{"compound": "reaction Ru(tmm)(CO)3* → Ru(CO)3* + tmm* on Ru(0001) precovered with 3.8 NH per nm²", "system": "1.59 nm² cell, tmm: trimethylenemethane", "method": "harmonic transition-state theory on RPBE//rev-vdW-DF2", "remark": "an adsorbed state may be short-lived; the barrier may be too high, as the path starts above the reactants' lowest state; DFT didn't follow the whole path; may be too fast, as any rise to the separated fragments isn't counted", "log10 of the rate constant of the forward reaction in s⁻¹ at 200 °C": 4.4, "log10 of the rate constant of the forward reaction in s⁻¹ at 300 °C": 5.9, "log10 of the rate constant of the forward reaction in s⁻¹ at 400 °C": 7.0}
{"compound": "dissociation of adsorbed CNH into adsorbed CN and H on Mo(111)", "method": "harmonic transition-state theory on rev-vdW-DF2", "remark": "this method missed its lab check on barriers", "log10 of the rate constant of the forward reaction in s⁻¹ at 200 °C": 5.3, "log10 of the rate constant of the forward reaction in s⁻¹ at 300 °C": 6.7, "log10 of the rate constant of the forward reaction in s⁻¹ at 400 °C": 7.6, "lg(k_rev/s⁻¹) at 300 °C, site-normalised, unit coverages": -0.2}